Calculated properties

aqueous WO2(OH)-OWO2OH + H3PO4 reaction (W–O cleavage, WO3 cluster model), 3 additional explicit waters, etchant concentration 1 mol/L, via initial coordination of the entering group to the metal; ωB97M-V/SMD//B3LYP-D4 (remark: this method missed its lab check; no saddle was found, so a constrained structure stands in for it; includes the metal's uptake of water; the metal may hold too few waters; forms with a further bridge, which can be much lower, were left out); electronic energy ΔE of the third TS (rupture of the W–O bond) measured from the isolated reactants -60.8 kJ mol⁻¹
Si(100)-(2×1) with H-Si-Si-H surface dimers (one H per dimer atom), methoxo(methyl)bis(methylcyclopentadienyl)hafnium adsorbed, 1.18 nm² periodic slab model; HSE06-D3(BJ)//r2SCAN+rVV10 (remark: not checked against measurements); molecular adsorption energy (negative if bound) -0.84 eV
GaN (wurtzite), B content 12.5% of cation sites, stress-free, single Ga42B6N48 special quasirandom structure, lowest-barrier path found without constraints for polarization reversal in 48 formula units; DFT (PBEsol) (remark: not checked against measurements); ΔEsw (switching barrier) 104.9 meV per formula unit
the gas-phase ligand exchange SnCl2 + BH3 → SnHCl + BH2Cl; ωB97X-D3(BJ); length of the first reactant's tin–chlorine bond undergoing reaction 2.35 Å; Mayer bond order in reactant 1 of the Sn–Cl bond involved in the reaction 1.01; first reactant's Hirshfeld charge on tin 0.49 e; R_B–H (reacting bond in reactant 2) 1.20 Å; Mayer bond order (MBO) of the reactive B–H bond in the second reactant 0.98; Hirshfeld charge of the boron atom in the second reactant 0.18 e
reaction Al(EtCp)(CH3)* → Al(CH3)* + (EtCp)* on Al-terminated RuAl(100); optB88-vdW//rev-vdW-DF2 (remark: the same calculation in rev-vdW-DF2 missed its lab check; only an estimate, as no saddle converged); activation energy from the adsorbed reactant 0.79 eV
the reaction CH3OH* → CH3O* + H* on Rh(111); r2SCAN+rVV10//rev-vdW-DF2 (remark: not checked against measurements; the slab's lower magnetic state isn't used); reaction energy at infinite separation of the adsorbed species -0.30 eV
uncovered Mo(110) vs. NH2/NH-terminated amorphous Si3N4 (4.3 and 4.3 per nm² respectively), initial uptake of tetrakis(dimethylamido)molybdenum after the inhibitor acetylacetone (enol) (100 Pa; a layer with a one-molecule gap in each cell wherever it stays), under 10 Pa of precursor; transition-state theory on rev-vdW-DF2//r2SCAN+rVV10 (no better than guessing on published processes) (remark: this method missed its lab check on sticking probabilities; first steps on ideal surfaces, not a film's selectivity; one patch of a glass that a learned potential made; the reference surface relaxed to a lower form; the slab has a lower form; this approach missed its lab check on selectivity; uptake on Mo(110) may be too high); log10 of the Mo(110)/Si3N4 uptake rate ratio at 150 °C -3.5; log10 of the Mo(110)/Si3N4 uptake rate ratio at 250 °C -3.3; log10 of the Mo(110)/Si3N4 uptake rate ratio at 350 °C -3.2
interstitially incorporated H2 molecule in amorphous indium-zinc oxide (In:Zn molar ratio of 1:5), average over void-adjacent sites, EF = EC, referenced to gas-phase H2; HSE06 (relaxed in HSE06) (remark: a learned potential made the glass; not checked against measurements); formation energy of intact H2 in charge state 0 0.54 eV
α-germanium, substitutional S dopant paired with the O interstitial (S_Ge–O_i), at the measured lattice, charge +2, atom: Ge with 1 O at 1.76 Å, 2 Ge at 2.44 Å and 1 S at 2.45 Å, 1.8 Å from the defect; r2SCAN ΔSCF (remark: such values missed their lab check; one k-point can split like atoms by about 0.3 eV); initial-state contribution to the Ge 2p core-level shift relative to the perfect crystal 1.06 eV
bare Co(0001), reaction [C5H7O2]* + HfCl4 → Cl* + [C5H7O2]HfCl3* at a full inhibitor layer of acetylacetone (enol) (bound by Hacac → C5H7O2* + ½ H2; 2.7 per nm²), less one molecule per cell,, 1.47 nm² cell; rev-vdW-DF2//r2SCAN+rVV10 (remark: not checked against measurements; a higher saddle may lie on the way; from a constrained structure, not a true saddle); apparent activation energy relative to the separated reactants -1.93 eV; reaction barrier from the adsorbed state 0.03 eV
an adlayer of acac on Al/Ir-terminated IrAl(110), 1.02 nm² cell, acac: acetylacetonate; RPBE//rev-vdW-DF2 (remark: not checked against measurements; lies above a mixture of thinner and denser layers in rev-vdW-DF2); integral formation energy per adsorbate at 3.9 nm⁻² coverage, vs. CH4(g), H2O(g) and H2(g) 7.23 eV
zinc-blende ZnS(110), with one H2S for each top Zn, a third of them split into SH and H, reaction S-H* + MoO2Cl2 → S-MoO2Cl* + HCl (first ligand exchange), 1.22 nm² simulation cell; RPBE//r2SCAN+rVV10 (remark: not checked against measurements; the reference surface relaxed to a lower form); energy of adsorption before reaction, with negative values for bound states 0.21 eV; energy change on going from the separated reactants to the separated products 0.30 eV; reaction energy from separated reactants to separated products, best site found 0.28 eV; energy change from separated reactants to products still adsorbed on the surface 0.46 eV; product desorption energy -0.17 eV
Al/Nb-terminated D022 Al3Nb(001) with a flat, clean surface, primitive in-plane cell; DFT (r2SCAN) (remark: not checked against measurements); electron interband reflection coefficient 0.00
polar orthorhombic (Pca21) ZrO2 with K on 6.25% of the cation sites and compensating vacancies on 4.69% of the O sites, zero stress, single Zr30K2O61 SQS, single domain, axis 1 ∥ long axis, axis 3 ∥ P (fluorite reference); hybrid DFT (HSE06) (remark: not checked against measurements; a more distorted form of the stress-free polar phase is lower); elastic tensor component C44 78 GPa; elastic tensor component C55 69 GPa; elastic tensor component C66 93 GPa
gas-phase dissociation tBuBr⁻ (in loosely held pieces) → CH3CBr(CH2)CH3⁻ (as loosely held pieces) + H, parent molecule: tert-butyl bromide; ωB97M-V//ωB97X-D3(BJ) (remark: not checked against measurements); dissociation energy D_0 1.51 eV
gas-phase reaction Mg(vinyl)2 → Mg(vinyl) + vinyl; PBE0-D3(BJ); r(Mg-C), leaving ligand, reactant geometry 2.072 Å; total Wiberg-Mayer bond order to the leaving ligand 0.46; relaxed bond stiffness (inverse compliance) of the bond being cleaved 172 N/m; net Bader charge on the leaving group in the reactant -0.79 e; electronic bond dissociation energy without fragment relaxation 320 kJ mol⁻¹
gas-phase dissociative electron attachment e⁻ + CuCp2 → CuCp⁻ + Cp; PBE0-D3(BJ)//ωB97X-D3(BJ) (remark: not checked against measurements; a structure keeps a stray imaginary mode); 0 K thermochemical limit for the reaction 1.21 eV
wurtzite InN (P63mc), Ta on In's site; DFT (r2SCAN); minimum Ta–N interatomic distance in charge state +2 1.97 Å; displacement of Ta from the lattice site in charge state +2 0.01 Å
low-density amorphous structure of InGaZnO4 at 5.53 grams per cubic centimetre, In atom (bonded to 6 O; 2.82 Å from the defect) at interstitial H (charge -1; as a hydroxyl; nearest metals Ga at 2.3 Å, Zn at 2.6 Å, In at 2.8 Å, In at 2.8 Å and Zn at 2.9 Å); LAK on r2SCAN geometries (remark: such values missed their lab check, which had only other elements; a learned potential made the glass; it may ionize in a larger cell; metals trap two of the electrons, and in HSE06 such forms are almost never as stable as charge +1; includes a lasting rearrangement of the glass); C_Q (e²qQ/h) of ¹¹⁵In -154 MHz
encounter complex for gas-phase conversion of WF6 and AlH3 into WHF5 and AlH2F by ligand exchange, S = 0; ωB97X-D3(BJ); entropy difference ΔS vs. free reactants (298 K, 1 bar) -98.5 J/(mol K); Hirshfeld fragment charge (first reactant) 0.22 e
low quartz (silicon dioxide), Al-on-Si substitution paired with a S-on-O substitution (AlSi–SO), charge state +1; DFT (r2SCAN) (remark: such values missed their lab check); initial-state O 1s core-level binding energy shift relative to the pristine crystal for an atom 1.1 Å from the defect center 3.23 eV; initial-state O 1s core-level binding energy shift relative to the pristine crystal for an atom 1.9 Å from the defect center -0.01 eV; initial-state O 1s core-level binding energy shift relative to the pristine crystal for an atom 2.1 Å from the defect center 0.02 eV; initial-state Si 2p core-level binding energy shift relative to the pristine crystal for an atom 2.8 Å from the defect center 1.50 eV; initial-state Si 2p core-level binding energy shift relative to the pristine crystal for an atom 3.0 Å from the defect center 1.06 eV; initial-state Si 2p core-level binding energy shift relative to the pristine crystal for an atom 3.1 Å from the defect center 0.44 eV
Si3Ge (P-4m2) with As on 2.08% of the Ge sites (2.5×10²⁰ cm⁻³), ordered alloy, periodic array of neutral dopants, at the undoped r2SCAN lattice, no spin-orbit coupling; DFT (r2SCAN) (remark: not checked against measurements); electron–dopant scattering potential (rms matrix element × cell volume) for states 0.38 Å⁻¹ apart and 0.18 eV from the band edge 75 eV Å³
gas-phase reaction SnMe(NH2)3 → SnMe(NH2)2 + NH2; ωB97M(2)//PBE0-D3(BJ) (remark: not checked against measurements); DH_298 (bond dissociation enthalpy) 319.3 kJ mol⁻¹
the gas-phase reaction Al(N(CH3)2)2(EtCp) → Al(cyclo[C(CH2CH2)CHCHCHCH])(N(CH3)2) + HN(CH3)2; PBE0-D3(BJ) (remark: not checked against measurements); enthalpy change for the reaction at 298 K 135.5 kJ mol⁻¹; ΔS_rxn (298 K, 1 bar) 165 J/(mol K)